Computed values

[MoO(C3H2O4)(OH)(H2O)2] dissolved in water, distorted octahedral, doublet, ligand bound by 2 carboxyl O; ligand, in any protonation state: malonate / B3LYP-D4/C-PCM with no outer waters / shortest Mo–O bond distance to the ligand's carboxyl O: 1.993 Å / length of the longest molybdenum–carboxyl oxygen bond: 2.037 Å / length of the terminal Mo–oxo bond: 1.675 Å / Mo–OH distance: 1.929 Å / shortest Mo–O_w bond distance: 2.155 Å / longest Mo–OH2 bond length: 2.379 Å